1. MoWC2 (molybdenum tungsten carbide) in P-6m2, no. 187, lattice fixed to that of NbMoC2: WC average DOS within approximately ±0.2 eV of the Fermi level 0.207 states/eV per atom, average electron speed at the Fermi level 4.809 10⁵ m/s
2. Au-Cd-Zn compound Au2CdZn in P4/mmm, no. 123, Cmmm symmetry prior to relaxation: r2SCAN meta-GGA density ρ 13.64 g/cm3, average nearest-neighbor distance ⟨dNN⟩ 2.828 Å, unit-cell parameter a 4.566 Å, length of lattice vector c 3.339 Å, shortest Au–X distance (X any atom) 2.828 Å